r²SCAN+rVV10 gives the Zn(0001)–PbF₂(111) interface (remark: this method failed a lab check: a work of adhesion's change between two substrates) a reversible work per unit area to separate the interface into two free surfaces of 0.43 J/m^2, a metal–substrate work of adhesion Wa (not exceeding 2σ_metal) of 0.43 J/m^2 and an angle of contact of 104 deg.